First-principles data

We ran r²SCAN on HSE06 geometries on zinc substituting for aluminum neighboring lithium substituting for aluminum in AlN (aluminum nitride) (charge 0, spin 3/2, about Cs symmetry, nucleus: N with 2 Al at 1.86 Å, 1 Li at 1.96 Å and 1 Zn at 2.04 Å, 3.46 Å from the atom with the most spin) (remark: in a test radical the isotropic part was over 25% off the all-electron value) and found that its isotropic part of the nitrogen-14 hyperfine tensor is 12.4 MHz and its ¹⁴N anisotropic hyperfine constant b (A∥ = a + 2b) is 9.84 MHz.